Calculated properties

YSeCl in Pnma | r2SCAN+D4 | density 4.33 g/cm³ | energy above competing phases 2 meV/atom
Tl3Hg8Sr3Te2 in R-3m | r2SCAN+rVV10 | density 9.64 g/cm³ | energy above competing phases 45 meV/atom | cohesive energy 2.10 eV/atom | states at Fermi level 0.35 per eV per atom
Tl3SbS4 in I-43m | r2SCAN+rVV10 | density 6.36 g/cm³ | energy above competing phases 27 meV/atom | cohesive energy 3.13 eV/atom [measured: Tl3SbS4 (P1): density 6.45 g/cm³ (X-ray density, X-ray diffraction)]
CaSrSi in Pnma | r2SCAN+rVV10 | density 2.88 g/cm³ | energy above competing phases -19 meV/atom | cohesive energy 3.55 eV/atom
ZnBaLi8 in R-3m | r²SCAN | density 1.76 g/cm³ | cohesive energy 1.60 eV/atom | states at Fermi level 0.575 per eV per atom
Th3Cs4O8 in C2/m | r²SCAN | density 6.41 g/cm³ | cohesive energy 5.74 eV/atom
NaPb2SbS4 in Cm | r²SCAN | density 5.53 g/cm³ | energy above competing phases 41 meV/atom | cohesive energy 3.33 eV/atom
Y3LaI2O12Cl2 in P21212 | r²SCAN | density 5.18 g/cm³ | energy above competing phases 46 meV/atom | cohesive energy 4.92 eV/atom
SrHg3Ge in I4mm | r²SCAN | density 9.90 g/cm³ | cohesive energy 1.73 eV/atom | states at Fermi level 0.313 per eV per atom
GaTeCl in Pnnm | r2SCAN+rVV10 | density 4.49 g/cm³ | energy above competing phases -53 meV/atom | cohesive energy 3.16 eV/atom [measured: GaTeCl (phase not stated): density 4.17 g/cm³]
LuCuCd2Se4 in Pnma | r2SCAN+rVV10 | density 6.41 g/cm³ | energy above competing phases 100 meV/atom | cohesive energy 3.71 eV/atom
Ti2CaSrO6 in Pmn21, no spin | r2SCAN+rVV10 | density 4.62 g/cm³ | cohesive energy 6.61 eV/atom